Calculated properties

r2SCAN run on Mo4Ta2C3N3 (space group P-62m) finished: total magnetic moment per atom = 0.00 μB/atom
r2SCAN+rVV10 run on Po2Te3 (space group C2/m) finished: total magnetic moment per atom = 0.00 μB/atom
r2SCAN run on ZnH2 (space group P4_2/mnm) finished: total magnetic moment per atom = 0.00 μB/atom
r2SCAN+rVV10 run on Zn4BiSb7O16 (space group Pm) finished: total magnetic moment per atom = 0.00 μB/atom